Calculated properties

| crystal | space group | case | method | remark | result |
|---|---|---|---|---|---|
| monoclinic zirconium dioxide | P21/c | point defect Pb_Zr, spin-1/2 center with charge -1 and roughly C1 symmetry | r2SCAN on HSE06 geometries | this charge is never the stable one | total spin population on the O atoms 0.63 electrons; total spin population on the Pb atoms 0.31 electrons; total spin population on the Zr atoms 0.06 electrons |
| ZrSiO4 | I41/amd | P on Si's site, charge 0, spin 1/2, about Cs symmetry | PBEsol on HSE06 geometries | this charge is never the stable one; not a gapped ground state in this method | total spin population on the O atoms 0.20 electrons; total spin population on the P atoms 0.01 electrons; total spin population on the Si atoms 0.02 electrons; total spin population on the Zr atoms 0.77 electrons |